First-principles data

When the band of the umbrella of CH3 bonded to O (3 modes per cell) at the reacting site after the step Hf-O-H* + Ti(OMe)4 → Hf-O-Ti(OMe)3* + MeOH (earlier: HfCl4 binds at O-H and loses Cl as HCl, then H2O replaces the grafted group's Cl with OH, releasing HCl (three times)) on hydroxylated (101) face of α-cristobalite SiO2 with 4.9 OH nm⁻² present as single silanols (1.6 nm² cell) is calculated with rev-vdW-DF2 (remark: not checked against measurements; the product may have lower forms), the surface-normal component of the infrared intensity per cell is 2.9 km/mol.